Calculated properties

PET-OMat-S (machine-learned potential) run on RhCo2 [C2/m, #12] finished: bulk elastic modulus = 108 GPa